CaHf2Pt3 (P4/mmm) was studied in OFR2 (remark: doubtful: it includes the strain energy of another functional's geometry), where its heat of formation equals -1.0 eV per atom.